DFT results

Within DFT (PBE), AuCu3Sn4 (P2/m, monoclinic) (pressurized to 3 GPa) is found to have an a-axis length of 5.162 angstrom, a unit-cell parameter b of 4.210 angstrom, a c lattice constant of 7.279 angstrom, a mass density of 9.053 g/cm^3, a mean nearest-neighbor separation of 2.632 angstrom and a minimum first-shell distance around Sn of 2.652 angstrom.
NaLaTi2O6 (sodium lanthanum titanate) (I-42m, tetragonal) was studied in DFT (PBEsol), where its a-axis length equals 5.405 angstrom, its c lattice constant equals 7.797 angstrom, its mass density equals 5.156 g/cm^3 and its mean nearest-neighbor separation equals 2.055 angstrom.
RbPb2I5 (I4/mcm, tetragonal) (under biaxial strain of +2.25% in the (110) plane) was studied in DFT (PBEsol), where its a-axis length equals 8.922 angstrom, its c lattice constant equals 15.79 angstrom, its mass density equals 5.995 g/cm^3, its mean nearest-neighbor separation equals 3.241 angstrom, its minimum first-shell distance around Pb equals 3.115 angstrom and its longest Pb bond length in the first coordination shell equals 3.533 angstrom.
Within DFT (PBEsol), NaIn3 (Pm-3m, cubic) is found to have an a-axis length of 4.605 angstrom, a mass density of 6.250 g/cm^3 and a mean nearest-neighbor separation of 3.256 angstrom.
Within DFT (PBE), Sr2BiNbO6 (P4/mmm, tetragonal) is found to have an a-axis length of 4.278 angstrom, a c lattice constant of 8.509 angstrom, a mass density of 6.112 g/cm^3 and a mean nearest-neighbor separation of 2.244 angstrom.
PbSnSTe (Pmm2) (-1% biaxial strain in the (001) plane) was studied in DFT-LDA, where its a-axis length equals 4.218 angstrom, its unit-cell parameter b equals 6.008 angstrom, its c lattice constant equals 4.548 angstrom, its mass density equals 6.996 g/cm^3, its mean nearest-neighbor separation equals 2.867 angstrom and its minimum first-shell distance around S equals 2.713 angstrom.
Within DFT (PBEsol), TiCr3Al2C2 (P3m1, trigonal) (uniaxial strain ∥ [11-20]: -2.4%) is found to have an a-axis length of 2.856 angstrom, a c lattice constant of 12.90 angstrom, a mass density of 5.208 g/cm^3, a mean nearest-neighbor separation of 2.123 angstrom, a minimum first-shell distance around Al of 2.628 angstrom and a longest Al bond length in the first coordination shell of 2.856 angstrom.
ScTaO4 (scandium tantalate) (Pmn2_1, orthorhombic) was studied in DFT (PBEsol), where its a-axis length equals 3.913 angstrom, its unit-cell parameter b equals 6.320 angstrom, its c lattice constant equals 9.384 angstrom, its mass density equals 4.149 g/cm^3 and its mean nearest-neighbor separation equals 1.908 angstrom.